amorphous In-Ga-Zn-O (In:Ga:Zn = 2:1:2), O atom (bonded to 1 In and 2 Zn at 1.89 to 2.05 Å), defect-free, quenched sample 5
functional: r2SCAN with semicore states
remark: such values missed their lab check; a learned potential made the glass
quadrupole coupling C_Q of ¹⁷O: 5.90 MHz

amorphous indium zinc oxide with an atomic In:Zn ratio of 1:5, O atom (bonded to 1 In and 3 Zn; 3.44 Å from the defect) at interstitial H (charge -1; as a hydroxyl; nearest metals Zn at 2.4 Å, Zn at 2.4 Å, Zn at 2.7 Å, Zn at 2.7 Å and Zn at 3.0 Å)
functional: HSE06 on r2SCAN geometries
remark: such values missed their lab check; a learned potential made the glass; it may ionize in a larger cell; metals trap two of the electrons, and in HSE06 such forms are almost never as stable as charge +1; includes a lasting rearrangement of the glass
quadrupole coupling C_Q of ¹⁷O: 2.75 MHz

amorphous indium zinc oxide with an atomic In:Zn ratio of 1:3, O atom (bonded to 1 In and 3 Zn; 3.44 Å from the defect) at an O vacancy holding two H (charge +2; as one H on metal and a hydroxyl; the missing O was bonded to 1 In and 3 Zn; nearest metals In at 1.9 Å, Zn at 2.2 Å, Zn at 2.2 Å, Zn at 2.3 Å and In at 3.3 Å)
functional: LAK on r2SCAN geometries
remark: such values missed their lab check; a learned potential made the glass
quadrupole coupling C_Q of ¹⁷O: -2.70 MHz

amorphous In-Ga-Zn oxide (In:Ga:Zn = 1:4:1), O atom (bonded to 3 Ga; 2.73 Å from the defect) at an O vacancy (charge +2; the missing O was bonded to 2 Ga and 1 Zn; nearest metals Ga at 1.9 Å, Zn at 2.1 Å, Ga at 2.6 Å, Ga at 3.4 Å and Ga at 3.4 Å)
functional: HSE06 on r2SCAN geometries
remark: such values missed their lab check; a learned potential made the glass; includes a lasting rearrangement of the glass
quadrupole coupling C_Q of ¹⁷O: 5.87 MHz

amorphous indium zinc oxide with an atomic In:Zn ratio of 1:2, O atom (bonded to 3 In and 1 Zn; 3.20 Å from the defect) at an O vacancy (charge +2; the missing O was bonded to 1 In and 3 Zn; nearest metals Zn at 1.6 Å, Zn at 2.2 Å, Zn at 2.2 Å, In at 3.2 Å and In at 3.3 Å)
functional: DFT-r2SCAN
remark: such values missed their lab check; a learned potential made the glass; includes a lasting rearrangement of the glass
quadrupole coupling C_Q of ¹⁷O: 2.78 MHz
field-gradient asymmetry η: 0.16

amorphous In-Ga-Zn-O (In:Ga:Zn = 1:1:4), O atom (bonded to 1 Ga and 3 Zn; 3.18 Å from the defect) at an O vacancy with one H 4.2 Å away (charge -1; as H on metal; the missing O was bonded to 1 In and 3 Zn; the metals nearest to the vacant site are Ga at 1.5 Å, In at 1.8 Å, Zn at 2.5 Å, Zn at 2.6 Å and Zn at 3.3 Å)
functional: DFT-r2SCAN
remark: such values missed their lab check; a learned potential made the glass; metals trap two of the electrons, and in HSE06 such forms are almost never as stable as charge +1
quadrupole coupling C_Q of ¹⁷O: -2.56 MHz
field-gradient asymmetry η: 0.79

amorphous In-Ga-Zn-O (In:Ga:Zn = 2:1:3), O atom (bonded to 3 In; 3.60 Å from the defect) at an O vacancy holding two H (charge +2; as one H on metal and a hydroxyl; the missing O was bonded to 1 Ga and 3 Zn; nearest metals Zn at 1.9 Å, Zn at 2.0 Å, Zn at 2.3 Å, Ga at 3.1 Å and Zn at 3.4 Å)
functional: HSE06 on r2SCAN geometries
remark: such values missed their lab check; a learned potential made the glass
quadrupole coupling C_Q of ¹⁷O: 4.98 MHz

amorphous In-Ga-Zn oxide (In:Ga:Zn = 3:1:2), O atom (bonded to 2 In and 1 Ga; 2.51 Å from the defect) at an O vacancy holding two H (charge 0; as two H on metals; the missing O was bonded to 4 In; nearest metals In at 2.1 Å, In at 2.2 Å, In at 2.5 Å, In at 2.5 Å and Ga at 3.6 Å)
functional: HSE06 on r2SCAN geometries
remark: such values missed their lab check; a learned potential made the glass
quadrupole coupling C_Q of ¹⁷O: 5.33 MHz

amorphous In-Zn oxide (In:Zn = 5:1), O atom (bonded to 4 In; 2.98 Å from the defect) at interstitial H (charge -1; as a hydroxyl; nearest metals Zn at 2.4 Å, In at 2.6 Å, In at 2.9 Å, In at 3.0 Å and In at 3.0 Å)
functional: DFT-r2SCAN
remark: such values missed their lab check; a learned potential made the glass; the structure isn't a minimum in HSE06; it may ionize in a larger cell; metals trap two of the electrons, and in HSE06 such forms are almost never as stable as charge +1; includes a lasting rearrangement of the glass
quadrupole coupling C_Q of ¹⁷O: -1.37 MHz
field-gradient asymmetry η: 0.46

amorphous gallium zinc oxide with an atomic Ga:Zn ratio of 2:1, O atom (bonded to 3 Ga and 1 Zn; to 2 Ga and 1 Zn without the defect; 1.76 Å from the defect) at an O vacancy holding one H (charge -1; as H on metal; the missing O was bonded to 3 Ga; nearest metals Ga at 1.5 Å, Ga at 2.0 Å, Zn at 2.7 Å, Ga at 2.8 Å and Zn at 3.4 Å)
functional: LAK on r2SCAN geometries
remark: such values missed their lab check; a learned potential made the glass; metals trap two of the electrons
quadrupole coupling C_Q of ¹⁷O: 2.64 MHz

a-Ga2O3, O atom (bonded to 3 Ga; 3.91 Å from the defect) at interstitial H (charge -1; as a hydroxyl; nearest metals Ga at 2.4 Å, Ga at 2.5 Å, Ga at 2.8 Å, Ga at 3.0 Å and Ga at 3.0 Å)
functional: LAK on r2SCAN geometries
remark: such values missed their lab check; a learned potential made the glass; metals trap two of the electrons; includes a lasting rearrangement of the glass
quadrupole coupling C_Q of ¹⁷O: 5.71 MHz

amorphous Ga-Zn oxide (Ga:Zn = 1:1), O atom (bonded to 2 Ga and 1 Zn at 1.83 to 1.91 Å), defect-free, quenched sample 8
functional: r2SCAN with semicore states
remark: such values missed their lab check; a learned potential made the glass
quadrupole coupling C_Q of ¹⁷O: 4.39 MHz

amorphous Ga-Zn oxide (Ga:Zn = 1:2), O atom (bonded to 4 Zn; 3.27 Å from the defect) at interstitial H (charge +1; as a hydroxyl; nearest metals Zn at 2.4 Å, Zn at 2.4 Å, Zn at 2.4 Å, Ga at 2.6 Å and Zn at 2.8 Å)
functional: LAK on r2SCAN geometries
remark: such values missed their lab check; a learned potential made the glass; includes a lasting rearrangement of the glass
quadrupole coupling C_Q of ¹⁷O: -2.02 MHz

amorphous In-Ga-Zn-O (In:Ga:Zn = 2:3:1), O atom (bonded to 1 In, 2 Ga and 1 Zn at 1.84 to 2.45 Å), defect-free, quenched sample 5
functional: r2SCAN with semicore states
remark: such values missed their lab check; a learned potential made the glass
quadrupole coupling C_Q of ¹⁷O: 2.98 MHz

amorphous In-Ga-Zn-O (In:Ga:Zn = 5:1:6), O atom (bonded to 4 In; to 3 In without the defect; 3.64 Å from the defect) at interstitial H (charge +1; as a hydroxyl; nearest metals In at 2.6 Å, In at 2.7 Å, In at 2.7 Å, Zn at 2.9 Å and Ga at 2.9 Å)
functional: DFT-r2SCAN
remark: such values missed their lab check; a learned potential made the glass; includes a lasting rearrangement of the glass; the sign means little, as η is near 1
quadrupole coupling C_Q of ¹⁷O: 2.47 MHz
field-gradient asymmetry η: 0.99

amorphous Ga-Zn oxide (Ga:Zn = 5:1), O atom (bonded to 3 Ga; 3.26 Å from the defect) at an O vacancy holding two H (charge 0; as two H on metals; the missing O was bonded to 3 Ga; nearest metals Ga at 1.7 Å, Ga at 1.9 Å, Ga at 2.3 Å, Ga at 3.3 Å and Ga at 3.4 Å)
functional: HSE06 on r2SCAN geometries
remark: such values missed their lab check; a learned potential made the glass
quadrupole coupling C_Q of ¹⁷O: 6.64 MHz

amorphous InGaZnO4 of low density (4.75 g/cm³), O atom (bonded to 4 Zn; 3.68 Å from the defect) at an O vacancy holding two H (charge 0; as two H on metals; the missing O was bonded to 1 In and 3 Zn; nearest metals Zn at 1.8 Å, In at 1.9 Å, Zn at 2.0 Å, Zn at 3.2 Å and Zn at 3.2 Å)
functional: DFT-r2SCAN
remark: such values missed their lab check; a learned potential made the glass; includes a lasting rearrangement of the glass
quadrupole coupling C_Q of ¹⁷O: -2.57 MHz
field-gradient asymmetry η: 0.36

amorphous In-Ga-Zn-O (In:Ga:Zn = 5:1:3), O atom (bonded to 3 In and 1 Zn; 3.35 Å from the defect) at an O vacancy (charge +2; the missing O was bonded to 2 In and 2 Zn; nearest metals In at 2.1 Å, Zn at 2.4 Å, In at 2.5 Å, Zn at 2.7 Å and Zn at 2.9 Å)
functional: DFT-r2SCAN
remark: such values missed their lab check; a learned potential made the glass; includes a lasting rearrangement of the glass
quadrupole coupling C_Q of ¹⁷O: -1.84 MHz
field-gradient asymmetry η: 0.79

amorphous indium gallium oxide with an atomic In:Ga ratio of 1:2, O atom (bonded to 1 In and 2 Ga at 1.86 to 2.06 Å), defect-free, quenched sample 6
functional: LAK on r2SCAN geometries
remark: such values missed their lab check; a learned potential made the glass
quadrupole coupling C_Q of ¹⁷O: 4.83 MHz

amorphous indium gallium oxide with an atomic In:Ga ratio of 1:1, O atom (bonded to 2 In and 1 Ga; to 1 In and 2 Ga without the defect; 3.84 Å from the defect) at an O vacancy holding one H (charge -1; as H on metal; the missing O was bonded to 3 In and 1 Ga; nearest metals Ga at 1.9 Å, In at 2.4 Å, In at 2.6 Å, In at 2.7 Å and In at 3.1 Å)
functional: LAK on r2SCAN geometries
remark: such values missed their lab check; a learned potential made the glass; it may ionize in a larger cell; metals trap two of the electrons, and in HSE06 such forms are almost never as stable as charge +1; includes a lasting rearrangement of the glass
quadrupole coupling C_Q of ¹⁷O: 4.60 MHz

amorphous indium gallium oxide with an atomic In:Ga ratio of 2:1, O atom (bonded to 1 In and 3 Ga; to 1 In and 2 Ga without the defect; 3.31 Å from the defect) at an O vacancy (charge +2; the missing O was bonded to 2 In and 1 Ga; nearest metals Ga at 2.6 Å, In at 2.6 Å, In at 2.8 Å, In at 3.2 Å and In at 3.4 Å)
functional: DFT-r2SCAN
remark: such values missed their lab check; a learned potential made the glass; includes a lasting rearrangement of the glass
quadrupole coupling C_Q of ¹⁷O: -3.07 MHz
field-gradient asymmetry η: 0.70

amorphous In-Ga-Zn-O (In:Ga:Zn = 10:1:1), O atom (bonded to 3 In; 3.93 Å from the defect) at interstitial H (charge +1; as a hydroxyl; nearest metals In at 2.5 Å, In at 2.6 Å, In at 2.6 Å, In at 2.7 Å and In at 3.2 Å)
functional: DFT-r2SCAN
remark: such values missed their lab check; a learned potential made the glass
quadrupole coupling C_Q of ¹⁷O: 4.76 MHz
field-gradient asymmetry η: 0.12

amorphous gallium zinc oxide with an atomic Ga:Zn ratio of 1:5, O atom (bonded to 4 Zn; 2.74 Å from the defect) at interstitial H (charge -1; as H on metal; nearest metals Zn at 1.6 Å, Zn at 1.7 Å, Zn at 2.4 Å, Zn at 2.4 Å and Zn at 3.0 Å)
functional: DFT-r2SCAN
remark: such values missed their lab check; a learned potential made the glass; usually not the lowest form at this charge
quadrupole coupling C_Q of ¹⁷O: -2.44 MHz
field-gradient asymmetry η: 0.86

amorphous In-Ga oxide (In:Ga = 1:5), O atom (bonded to 1 In and 2 Ga; 2.94 Å from the defect) at interstitial H (charge +1; as a hydroxyl; nearest metals Ga at 2.3 Å, Ga at 2.5 Å, In at 2.8 Å, Ga at 2.8 Å and In at 3.3 Å)
functional: DFT-r2SCAN
remark: such values missed their lab check; a learned potential made the glass; includes a lasting rearrangement of the glass
quadrupole coupling C_Q of ¹⁷O: 5.41 MHz
field-gradient asymmetry η: 0.46

amorphous In-Ga-Zn-O (In:Ga:Zn = 3:1:1), O atom (bonded to 2 In and 2 Ga; 3.81 Å from the defect) at interstitial H (charge +1; as a hydroxyl; nearest metals In at 2.6 Å, Ga at 2.7 Å, In at 2.7 Å, In at 2.8 Å and In at 2.8 Å)
functional: HSE06 on r2SCAN geometries
remark: such values missed their lab check; a learned potential made the glass; the sign means little, as η is near 1
quadrupole coupling C_Q of ¹⁷O: -2.05 MHz

amorphous indium zinc oxide with an atomic In:Zn ratio of 2:1, O atom (bonded to 4 In; 2.48 Å from the defect) at interstitial H (charge -1; as H on metal; nearest metals In at 1.7 Å, Zn at 1.8 Å, In at 2.1 Å, In at 3.3 Å and In at 3.4 Å)
functional: DFT-r2SCAN
remark: such values missed their lab check; a learned potential made the glass; usually not the lowest form at this charge
quadrupole coupling C_Q of ¹⁷O: -1.60 MHz
field-gradient asymmetry η: 0.66

amorphous indium gallium oxide with an atomic In:Ga ratio of 3:1, O atom (bonded to 1 In and 2 Ga at 1.83 to 2.17 Å), defect-free, quenched sample 6
functional: r2SCAN with semicore states
remark: such values missed their lab check; a learned potential made the glass
quadrupole coupling C_Q of ¹⁷O: 4.67 MHz

amorphous In-Ga-Zn oxide (In:Ga:Zn = 4:1:1), O atom (bonded to 1 In and 2 Ga; 3.24 Å from the defect) at an O vacancy holding one H (charge -1; as H on metal; the missing O was bonded to 2 In, 1 Ga and 1 Zn; nearest metals In at 1.7 Å, Ga at 1.8 Å, Zn at 2.3 Å, In at 2.5 Å and Zn at 3.8 Å)
functional: LAK on r2SCAN geometries
remark: such values missed their lab check; a learned potential made the glass; metals trap two of the electrons, and in HSE06 such forms are almost never as stable as charge +1
quadrupole coupling C_Q of ¹⁷O: 5.22 MHz

amorphous In-Ga-Zn-O (In:Ga:Zn = 1:3:6), O atom (bonded to 2 Ga and 1 Zn; 3.44 Å from the defect) at an O vacancy holding one H (charge -1; as H on metal; the missing O was bonded to 1 Ga and 3 Zn; nearest metals Ga at 1.8 Å, Zn at 2.0 Å, Zn at 2.0 Å, Zn at 2.6 Å and In at 3.3 Å)
functional: DFT-r2SCAN
remark: such values missed their lab check; a learned potential made the glass; it may ionize in a larger cell; metals trap two of the electrons, and in HSE06 such forms are almost never as stable as charge +1
quadrupole coupling C_Q of ¹⁷O: 4.79 MHz
field-gradient asymmetry η: 0.34